SnTe2 (No. 164), (10-11)-oriented surface, 9.3 Å thick film by optB86b-vdW → surface energy per unit area 0.6 J/m^2
Ca2Pd6Sb3 (No. 189), (10-10)-oriented surface, 6.6 Å thick film by PET-OMat-S (machine-learned potential) → surface energy per unit area 0.7 J/m^2
MgTaRh2 (No. 139), (100)-oriented surface, 6.3 Å thick film by DFT-PBEsol → surface energy per unit area 2.2 J/m^2
Rb2NaIrCl6 (No. 164), (11-20)-oriented surface, 14.0 Å thick film by DFT-HSE06 → surface energy per unit area 0.1 J/m^2
ordered Ba0.75Ca0.25 (No. 123), (110)-oriented surface, 13.5 Å thick film by DFT-r2SCAN → surface energy per unit area 0.4 J/m^2
Ti6In2N (Fm-3m), (111) surface, 19.1 Å film by r2SCAN+SOC (remark: doubtful: it includes the strain energy of another functional's geometry) → surface energy per unit area 1.8 J/m^2
RuNiAl (No. 63), (001)-oriented surface, 7.5 Å thick film by MACE-MPA-0 (machine-learned potential) → surface energy per unit area 2.1 J/m^2
UCuSb2 (No. 129), (100)-oriented surface, 6.4 Å thick film by SevenNet-l3i5 (machine-learned potential) → surface energy per unit area 0.8 J/m^2
BeZnGe2As4 (No. 121), (100)-oriented surface, 11.1 Å thick film by PET-MAD-S 1.6 (machine-learned potential) → surface energy per unit area 1.0 J/m^2
CsCl-type AlY, (110)-oriented surface, 10.1 Å thick film by DFT (LDA) (remark: doubtful: it includes the strain energy of another functional's geometry) → surface energy per unit area 1.3 J/m^2
Nb6Mo (No. 12), (100)-oriented surface, 10.2 Å thick film by DFT-PBEsol → surface energy per unit area 2.6 J/m^2
WCo3 (No. 59), (100)-oriented surface, 8.1 Å thick film by EAM (force field) → surface energy per unit area 2.0 J/m^2
In3Al2Sb5 (Imm2), (100) surface, 4.5 Å film by DFT-HSE06 → surface energy per unit area 0.4 J/m^2
Nb7Ru (No. 139), (100)-oriented surface, 11.4 Å thick film by DFT-r2SCAN → surface energy per unit area 2.4 J/m^2
TiAg2Al (No. 123), (110)-oriented surface, 6.3 Å thick film by DFT-HSE06 (remark: doubtful: it includes the strain energy of another functional's geometry) → surface energy per unit area 1.2 J/m^2
MoCrC (P3m1), (11-20) surface, 7.3 Å film by PET-OMat-S (machine-learned potential) → surface energy per unit area 3.1 J/m^2
Ag2Cu3 (No. 166), (10-11)-oriented surface, 9.4 Å thick film by MS-PBEl (remark: doubtful: it includes the strain energy of another functional's geometry) → surface energy per unit area 1.0 J/m^2
YHfIr2 (No. 123), (110)-oriented surface, 4.5 Å thick film by PET-OMAD-S (machine-learned potential) → surface energy per unit area 1.5 J/m^2
Pu (Fddd), (001) surface, 10.5 Å film by PBEsol+SOC → surface energy per unit area 2.5 J/m^2
MgCeCu2 (No. 194), (10-10)-oriented surface, 3.9 Å thick film by DFT-PBEsol → surface energy per unit area 1.6 J/m^2
RhPt (No. 166), (10-11)-oriented surface, 4.7 Å thick film by DFT-r2SCAN → surface energy per unit area 2.1 J/m^2
Nb4AlC2As (No. 187), (11-20)-oriented surface, 8.0 Å thick film by DFT-HSE06 (remark: doubtful: it includes the strain energy of another functional's geometry) → surface energy per unit area 2.6 J/m^2
ordered YAs0.2Sb0.8 (No. 139), (110)-oriented surface, 12.1 Å thick film by DFT-r2SCAN → surface energy per unit area 0.6 J/m^2
K5H4F (No. 71), (100)-oriented surface, 3.9 Å thick film by DFT-HSE06 → surface energy per unit area 0.3 J/m^2
CuGaAl (No. 129), (100)-oriented surface, 16.3 Å thick film by DFT (LDA) (remark: doubtful: it includes the strain energy of another functional's geometry) → surface energy per unit area 1.3 J/m^2
Zn2SeTe (Cm), (010) surface, 6.2 Å film by MACE-MPA-0+D3(BJ) (machine-learned potential) → surface energy per unit area 0.5 J/m^2
ordered Hf0.25Ti1.75N (No. 44), (010)-oriented surface, 3.5 Å thick film by DFT-HSE06 (remark: doubtful: it includes the strain energy of another functional's geometry) → surface energy per unit area 2.5 J/m^2
In3Ga2Sb5 (I-4m2), (100) surface, 9.0 Å film by optPBE-vdW (remark: doubtful: it includes the strain energy of another functional's geometry) → surface energy per unit area 0.5 J/m^2
K2MnHgCl6 (No. 2), (110)-oriented surface, 3.6 Å thick film by PET-OMat-S (machine-learned potential) (remark: not the ground state) → surface energy per unit area 0.1 J/m^2
MnFe4 (Fmmm), (010) surface, 3.9 Å film by AM05 (remark: doubtful: it includes the strain energy of another functional's geometry) → surface energy per unit area 3.1 J/m^2
BiTeS (C2/m), (110) surface, 16.4 Å film by DFT-PBEsol → surface energy per unit area 0.3 J/m^2
TiMoSi (No. 62), (001)-oriented surface, 12.0 Å thick film by HISS (remark: doubtful: it includes the strain energy of another functional's geometry) → surface energy per unit area 2.8 J/m^2